Calculated properties

yttrium antimonide (#71); r2SCAN; density of states within about 0.4 eV of the Fermi level: 0.123 states/eV per atom